bare AlN(10-10), Si atom (in Cl3Si; bonded to 3 Cl, and to Al of the surface) of the adsorbed product of the step Si2Cl6 → SiCl3* + SiCl3* (SiCl3 = trichlorosilyl), coverage 1.08 per nm² / HSE06 ΔSCF on r2SCAN+rVV10 geometries (remark: not checked against measurements; the product may have lower forms) / Si 2p3/2 XPS chemical shift referenced to the Si atom bonded to Si and 3 Cl in the free Si2Cl6 molecule -1.97 eV
wurtzite Al0.67Sc0.33N(0001) thin-film capacitor with its top and bottom Mo(110) electrodes shorted together, 8 cation planes thick, ordered alloy with zigzag chains of the rarer cation, bcc Mo strained to fit the film, single domain, with 1/3 O added for each outermost cation at its top interface, polarized toward the top interface, planes counted from the interface that the polarization points away from / r2SCAN+rVV10 (remark: not checked against measurements; an interface reacted) / Bader charge averaged over the cations in cation plane 1 2.18 e / Bader charge averaged over the cations in cation plane 2 2.23 e / Bader charge averaged over the cations in cation plane 3 2.23 e / Bader charge averaged over the cations in cation plane 4 2.22 e / Bader charge averaged over the cations in cation plane 5 2.22 e / Bader charge averaged over the cations in cation plane 6 2.22 e
F on O's site in amorphous Ga2O3, mean over sites / r2SCAN meta-GGA (remark: a learned potential made the glass; not checked against measurements) / Fermi level, counted upwards from the conduction band minimum, at which the ion takes two electrons and parts into a neutral O vacancy and a distant ion (charge +1) 0.14 eV
anion-substituted WZ Al0.67Sc0.33N ([As] = 8.33% of anions), no applied stress, one SQS realization with cell contents Al32Sc16N44As4 / HSE06 hybrid DFT / stiffened longitudinal acoustic velocity along c 8.79 km s⁻¹
hafnon (HfSiO4), Bi on the Hf site (Bi(Hf)), charge -1, atom: Hf with 8 O at 2.09 to 2.36 Å, 3.6 Å from the defect / PBEsol ΔSCF on r2SCAN geometries (remark: such values missed their lab check, which had only other elements; the frozen core may make Hf's shifts 10 to 20% too large) / change in hafnium 4f binding energy from its perfect-crystal value -0.35 eV
hexagonal WC (tungsten carbide) (space group P-6m2, #187), Ga on the W site (Ga(W)) / r2SCAN meta-GGA / q_Bader(Ga) 1.08 e / local magnetic moment on Ga 0 μ_B / Ω_rel 0.8 Å3 / closest Ga-C contact 2.29 Å / closest Ga-W contact 2.80 Å
the gas-phase reaction InMe2(NiPr2) → InHMe2 + iPrN=CMe2 / transition-state theory on CCSD(T)//PBE0-D3(BJ) (remark: not checked against measurements) / log10[k∞(200 °C)/s⁻¹] -0.6 / log10[k∞(300 °C)/s⁻¹] 1.9
bare Mo(110) slab, C atom (bonded to H and 2 C, and to 2 Mo of the surface; C-C 1.48 to 1.52 Å, C-surface Mo 2.24 to 2.61 Å) of intact adsorbed CoCp2, coverage 0.89 × 10¹⁴ cm⁻² / PBEsol ΔSCF on r2SCAN+rVV10 geometries (remark: not checked against measurements; partly dissociated, with a bond stretched by over 18%) / XPS chemical shift of C 1s vs. C bonded to 4 H in CH4(g) (adsorbate-free surface work function added) -1.87 eV
hexagonal Ge3N4 (space group P63/m, #176), β-Si3N4 structure, uniaxial tensile stress along [10-10] / r2SCAN meta-GGA (remark: past the peak, where the crystal may have given way) / transverse strain perpendicular to the loading direction and to [0001] at 23.1% tensile strain -11.1 %
reaction Ru(dmbd)(CO)3* → Ru(CO)3* + dmbd* on Ru(10-15) precovered with 11.8 H per nm², 1.69 nm² cell, dmbd: 2,3-dimethylbutadiene / rev-vdW-DF2 (remark: DFT didn't follow the whole path) / dTS(Ru-C), breaking bond 2.18 Å / imaginary frequency of the transition state (magnitude, rigid slab) 49 cm⁻¹ / q_Bader(ads) at the TS -1.29 e / change in forward activation energy on including zero-point energy -0.03 eV
amorphous gallium-zinc oxide (5:1 Ga:Zn), O atom (bonded to 2 Ga and 1 Zn; to 3 Ga and 1 Zn without the defect; 2.38 Å from the defect) at an O vacancy (charge +2; the missing O was bonded to 3 Ga; nearest metals Ga at 2.2 Å, Ga at 2.4 Å, Ga at 2.5 Å, Ga at 2.5 Å and Ga at 2.8 Å) / r2SCAN meta-GGA (remark: not checked against measurements; a learned potential made the glass; includes a lasting rearrangement of the glass; without the cell's charged background, about 0.2 eV higher per unit of positive charge; with the core hole its sign may differ) / O 1s binding energy shift without final-state effects, relative to the O average in the defect-free film -0.10 eV / defect-induced initial-state shift in the O 1s binding energy of the same atom 0.00 eV
monoclinic ZrO2, C–Sc complex (C(O)–Sc(Zr)), charge +1, spin 1, on the O site with 3 Zr at a mean 2.09 Å, about C1 symmetry, nucleus: Zr with 6 O at 2.04 to 2.33 Å and 1 C at 2.46 Å, 2.46 Å from the atom with the most spin / HSE06 hybrid DFT (remark: the sign means little, as η is near 1) / quadrupole interaction constant eQV_zz/h for zirconium-91 -38.3 MHz / asymmetry of the EFG tensor 0.94